Computed values

## MnS in Cmc21
HSE03 results
theoretical band-gap energy: 3.3 eV

## ordered SnS1.5Se0.5 in Cm, monoclinic, 1.5 GPa
PBE+D3(BJ) results
hole eff. mass (directional harmonic avg.): 1.063 m_0

## Pb2CGe in P-4m2
r²SCAN results
average DOS within approximately ±0.2 eV of the Fermi level: 0.270 states/eV per atom

## Ti2TaNi2Al11 intermetallic in P4mm, tetragonal
PET-OMat-S (machine-learned potential) results
bulk modulus B0: 113 GPa